Calculated properties

clean TiC(100) vs. amorphous Si<sub>3</sub>N<sub>4</sub> (4.3 NH<sub>2</sub>/nm², 4.3 NH/nm²), initial uptake of MoF6 with no inhibitor, under 10 Pa of precursor / transition-state theory on rev-vdW-DF2//r2SCAN+rVV10 (no better than guessing on published processes) (remark: this method missed its lab check on sticking probabilities; first steps on ideal surfaces, not a film's selectivity; one patch of a glass that a learned potential made; the slab has a lower form; this approach missed its lab check on selectivity; uptake on TiC(100) may be too high) / log10(rate on TiC(100) / rate on Si<sub>3</sub>N<sub>4</sub>) at 250 °C: 2.2 / log10(rate on TiC(100) / rate on Si<sub>3</sub>N<sub>4</sub>) at 400 °C: 2.9 / log10(rate on TiC(100) / rate on Si<sub>3</sub>N<sub>4</sub>) at 550 °C: 3.3